Crystal & Theory & Remark & Result \\
\hline
ThNi2(0001) on top of Mg3Sb2(10-11) & r2SCAN+rVV10 with HSE06 band edges & this method failed a lab check: a barrier's change between two metals on one substrate & φ_Bn 0.00 eV; φ_Bp 0.52 eV \\
Bi2O2Te(112) grown on BaSiO3(001) & r2SCAN+rVV10 & - & ideal work of separation (W_sep) 0.72 J m⁻²; shortest nearest-neighbor distance across the interface 2.35 Å; interface dipole 1.45 eV \\
LaMg(110) grown on Mo3Ge(110) & r2SCAN+rVV10 & - & ideal work of separation (W_sep) 3.01 J m⁻²; shortest nearest-neighbor distance across the interface 2.55 Å; contact potential difference Φ(LaMg) − Φ(Mo3Ge) -0.63 eV \\
Si(001)/MoSi2 interface, with interfacial Pd & DFT-r2SCAN & - & specific interfacial energy 1.44 J m⁻² \\